DFT results

| Crystal | Symmetry | Theory | Result |
|---|---|---|---|
| monoclinic Sr6AsN2I3 | C2/m | DFT-HSE06 | computed least direct gap 2.56 eV; computed band gap with spin-orbit coupling 2.53 eV; computed least direct gap with spin-orbit coupling 2.53 eV |
| BaSrS2 | R-3m | DFT-HSE06 | computed least direct gap 3.52 eV; computed band gap with spin-orbit coupling 3.17 eV |
| monoclinic Hg3PuTe2F6 | C2/m | DFT-HSE06 | computed least direct gap 2.38 eV |
| orthorhombic Na2CdGeF8 | Cmmm | DFT-r2SCAN | computed least direct gap 5.55 eV |
| C24H32N6O2S4 | P-1 | DFT-HSE06 | computed least direct gap 2.73 eV; computed band gap with spin-orbit coupling 2.73 eV |
| monoclinic BiCdCl | Cm | DFT-HSE06 | computed least direct gap 1.11 eV; computed band gap with spin-orbit coupling 0.28 eV; computed least direct gap with spin-orbit coupling 0.38 eV |
| NiGaCr4S8 | F-43m | DFT-HSE06 | computed least direct gap 1.42 eV |
| monoclinic Li2VOF4 | Cc | DFT-HSE06 | computed least direct gap 3.49 eV |